First-principles data

[rVV10] MoVS3Se (P1), Sb substituting for Mo (next to 4 S and 2 Se), 1 in 4: density of states N(E) averaged over approximately EF ± 0.4 eV = 0.590 states/eV per atom
[LDA] Br2 Cl2 I2 Rb2 Te1 (C2/m): formation energy per atom = -1.6 eV per atom
[AK13] Ca1 Mg1 O16 P4 Sn2 (C2/m): relative permittivity εr (electronic contribution, averaged over directions) = 2.692, orientationally averaged refractive index in the long-wavelength limit = 1.641
[r²SCAN+SOC] CaPtAl4 (P21/m), Pb substituting for Al (4-fold site), 1 in 16 (remark: doubtful: it includes the strain energy of another functional's geometry): substitution energy E_sub = 1.5 eV
[LDA] (11-20) As2 Co1 O6 surface (P-31m), 9.6-Å-thick slab (remark: not the ground state): work function φ = 6.2 eV
[LDA] scandium zirconium nitride (Sc2Zr2N3), (001)-oriented slab, with a thickness of about 11 Å, orientation given in the ordered crystal's own axes: density of states N(E) averaged over approximately EF ± 0.2 eV = 0.611 states/eV per atom
[r²SCAN] Ag5Al3 intermetallic (C2/m), (100) facet, 13.9-Å-thick slab: average nearest-neighbor distance = 2.715 Å, slab thickness d between the centres of the outermost atoms = 13.60 Å, minimum atomic pair distance r_min = 2.657 Å
[GGA-PBEsol] FeCuO3 (R-3) (remark: not the ground state): lowest q = 0 optical phonon frequency ν_opt (minus sign if imaginary) = 135.2 cm⁻¹
[SevenNet-0 (machine-learned potential)] Ba2 Mg1 O6 Se1 (Fm-3m), neutral O vacancy, 40-site supercell, all Δμ = 0 relative to the elemental phases: defect formation energy = 2.1 eV
[HISS] RuZn4 (I4/m): density of states N(E) averaged over approximately EF ± 0.2 eV = 0.193 states/eV per atom
[r²SCAN+rVV10] I4 O3 W2 (P-1), I-site Te (site 3 of 3), 1 of 16 replaced (remark: doubtful: the moment doesn't fit the electron count, so bands are partly filled on this k-mesh): total magnetic moment per cell = 0.889 Bohr magnetons, largest local magnetic moment (spin contribution) = 0.164 Bohr magnetons
[optPBE-vdW] HfCo4Ga3 intermetallic (P4/mmm), Hf-site Sc, 1 of 4 replaced (remark: doubtful: it includes the strain energy of another functional's geometry): substitution energy E_sub = -0.1 eV
[r²SCAN] Sc5CoAg4 intermetallic (P4/mmm), (110) facet, 9.2-Å-thick slab: density of states N(E) averaged over approximately EF ± 0.2 eV = 0.847 states/eV per atom, spin polarisation near the Fermi level = -3.36 %, largest local magnetic moment (spin contribution) = 1.425 Bohr magnetons
[PBEsol+D3] Al5 As4 Ga1 Sb2 (P2), neutral Ga on the As site (site 1 of 3), 24-site supercell, all Δμ = 0 relative to the elemental phases (remark: doubtful: it includes the strain energy of another functional's geometry): defect formation energy = 2.1 eV
[r²SCAN] MnNi2Zn intermetallic (P4/mmm): cell length a = 3.921 Å, cell length c = 3.101 Å
[GGA-PBEsol] sodium lithium zinc selenide (NaLiZnSe2) (C2/m), (010) facet, 6.1-Å-thick slab: ionization potential (IP) = 4.6 eV
[GGA-PBEsol] Sc2GaSn3 intermetallic (I41/amd): formation energy per atom = -0.6 eV per atom
[vdW-DF3-opt1] ordered Hf0.5Ti1.5Cu (P4mm) (remark: doubtful: it includes the strain energy of another functional's geometry): formation energy per atom = -0.1 eV per atom
[HSE06] PdNi5 intermetallic (P-6m2), (11-20) facet, 5.1-Å-thick slab: computed bandgap energy = 0.0 eV
[r²SCAN] titanium indium nitride (Ti6In2N) (P-3m1), (10-10) facet, 15.3-Å-thick slab: density of states N(E) averaged over approximately EF ± 0.2 eV = 1.233 states/eV per atom
[BEEF-vdW] germanium ditelluride, (001)-oriented slab, ca. 12 Å thick, outermost tellurium exchanged for sulfur: conduction band minimum below the vacuum level = 4.9 eV
[r²SCAN] CaYPd4Al2 intermetallic (P-6m2), (11-20) facet, 10.8-Å-thick slab: work function φ = 3.8 eV
[r²SCAN] MgCu4Bi intermetallic (F-43m), Bi-site Cd, 1 of 4 replaced (remark: doubtful): substitution energy E_sub = -1.1 eV
[HSE06] Heusler NbCo2Al (Fm-3m), (110) surface, 6.3 Å film: density of states N(E) averaged over approximately EF ± 0.2 eV = 0.329 states/eV per atom, spin polarisation near the Fermi level = 51.46 %, largest local magnetic moment (spin contribution) = 1.518 Bohr magnetons